Simulation summary

Formula  System  Functional  Remark  BE(Zn 2p3/2) relative to E_vac of the surface prior to adsorption (single-line experimental calibration) [eV]
hydroxylated wurtzite ZnO(0001) (5.6 bridging OH/nm²)  surface Zn atom (bonded to 3 O, and to O of the adsorbate; 1.3 Å below the adsorbate-free surface's top heavy atom; one of 2 alike) beside the adsorbed product of the step OH* + H2O2 → OOH* + H2O, θ = 0.92 nm⁻²  PBEsol ΔSCF on r2SCAN+rVV10 geometries  the slab has an unscreened polarization field; the slab's own field lowers the top's lines by roughly 0.2 eV against the substrate's; its calibration, in a metal, may not carry over; the product may have lower forms  1024.13